Simulation summary

La-doped HfO2/SiO2 bilayer on the Si(001) substrate, model's 18 Hf atoms bonded to six O in the amorphous HfO2 in a stack by PBEsol on HSE06 geometries (remark: atoms' shifts narrowly missed their lab check; one small model of the interface; the frozen core made Hf's shifts 21% too large in test molecules) → mean initial-state Hf 4f binding energy shift relative to the average in the amorphous HfO2 interior 0.09 eV, min. initial-state Hf 4f CLS (vs. a-HfO2 interior average) -0.45 eV, Hf 4f ΔBE_max (initial state, vs. a-HfO2 interior mean) 0.50 eV